First-principles data

Compound  Space group  Case  Theory  net magnetic moment μ [μB/atom]
NiCdO2  R-3m  -1.2% biaxial strain in the (0001) plane  PBE+U  0.00